Calculated properties

Calculations on LaY [Pmmn] with r2SCAN meta-GGA yield a density of electronic states at ε_F of 1.30 per eV per atom. Calculations on CuYbSb [P6_3/mmc] with r2SCAN meta-GGA yield a density of electronic states at ε_F of 0.25 per eV per atom. Calculations on PrB2C2 [P4/mbm] with r2SCAN meta-GGA yield a density of electronic states at ε_F of 0.19 per eV per atom. With r2SCAN meta-GGA, we obtain for Zn4Au3 [Immm] a density of electronic states at ε_F of 0.24 per eV per atom. Calculations on Fe4Ir2GaSi [P-4m2] with r2SCAN meta-GGA yield a density of electronic states at ε_F of 0.52 per eV per atom. Calculations on Sn3In3RhNi5 [Pmm2] with r2SCAN meta-GGA yield a density of electronic states at ε_F of 0.52 per eV per atom. Calculations on Bi2Pd2Te [Cmc2_1] with r2SCAN meta-GGA yield a density of electronic states at ε_F of 0.39 per eV per atom. With r2SCAN meta-GGA, we obtain for RhNiLaSbAs [P4/nmm] a density of electronic states at ε_F of 0.32 per eV per atom. Calculations on Al7Ga4Ag [P-3m1] with r2SCAN meta-GGA yield a density of electronic states at ε_F of 0.37 per eV per atom. With r2SCAN meta-GGA, we obtain for Zn2Lu [Imma] a density of electronic states at ε_F of 0.44 per eV per atom. With r2SCAN meta-GGA, we obtain for Al3Rh2Ca [Cmcm] a density of electronic states at ε_F of 0.38 per eV per atom. With r2SCAN meta-GGA, we obtain for SnGa3Pd12 [P4/mmm] a density of electronic states at ε_F of 0.73 per eV per atom. Calculations on Ru5CoSc2B2 [P4/mbm] with r2SCAN meta-GGA yield a density of electronic states at ε_F of 0.70 per eV per atom. With r2SCAN meta-GGA, we obtain for ordered La5Sn1.5Ge1.5 [P-62m] a density of electronic states at ε_F of 0.68 per eV per atom. Calculations on Al3Ni6Si [P2_1/m] with r2SCAN meta-GGA yield a density of electronic states at ε_F of 0.51 per eV per atom. Calculations on GaIr2LaCa [Imm2] with r2SCAN meta-GGA yield a density of electronic states at ε_F of 0.56 per eV per atom. Calculations on Au2AgGeTe4 [I-42m] with r2SCAN+rVV10 yield a density of electronic states at ε_F of 0.50 per eV per atom. Calculations on Rh3Fe9B4 [Pm] with r2SCAN meta-GGA yield a density of electronic states at ε_F of 0.50 per eV per atom. With r2SCAN meta-GGA, we obtain for Au2Hf [I4/mmm] a density of electronic states at ε_F of 0.37 per eV per atom. Calculations on AgTiZr2 [P4/mmm] with r2SCAN meta-GGA yield a density of electronic states at ε_F of 0.80 per eV per atom. Calculations on Pd7YSb2 [I4/mmm] with r2SCAN meta-GGA yield a density of electronic states at ε_F of 0.41 per eV per atom. Calculations on SnNbTa14 [Cmmm] with r2SCAN meta-GGA yield a density of electronic states at ε_F of 1.12 per eV per atom. With r2SCAN meta-GGA, we obtain for Zn2Cu9Ca [I4_1/amd] a density of electronic states at ε_F of 0.31 per eV per atom. With r2SCAN+rVV10, we obtain for Pd2MnTe3 [P2_1/m] a density of electronic states at ε_F of 0.57 per eV per atom. With r2SCAN meta-GGA, we obtain for SnAg2Y [Pmmn] a density of electronic states at ε_F of 0.39 per eV per atom. With r2SCAN meta-GGA, we obtain for Zn5AuAg [Imma] a density of electronic states at ε_F of 0.23 per eV per atom. With r2SCAN meta-GGA, we obtain for ZnCu3Hf [P2_1/m] a density of electronic states at ε_F of 0.42 per eV per atom. Calculations on Ir3TcNp2P4 [P-4m2] with r2SCAN meta-GGA yield a density of electronic states at ε_F of 0.35 per eV per atom. Calculations on Pt7Co2 [Fmmm] with r2SCAN meta-GGA yield a density of electronic states at ε_F of 0.80 per eV per atom. Calculations on SnAu2Cu2 [P4/mbm] with r2SCAN meta-GGA yield a density of electronic states at ε_F of 0.25 per eV per atom. Calculations on Ni3Zr2As3 [Pnma] with r2SCAN meta-GGA yield a density of electronic states at ε_F of 0.51 per eV per atom. Calculations on Co15Cr2Y2 [R-3m] with r2SCAN meta-GGA yield a density of electronic states at ε_F of 0.83 per eV per atom.